At the LAK on r2SCAN geometries level, an O atom (bonded to 2 Ga and 1 Zn; 3.85 Å from the defect) at an O vacancy (charge +2; the missing O was bonded to 1 Ga and 2 Zn; nearest metals Ga at 2.0 Å, Ga at 3.0 Å, Zn at 3.0 Å, Zn at 3.0 Å and Ga at 3.1 Å) in amorphous InGaZnO4 (cooled at 270 K/ps) (remark: such values missed their lab check; a learned potential made the glass; includes a lasting rearrangement of the glass) shows a ¹⁷O QCC (C_Q) of 5.17 MHz.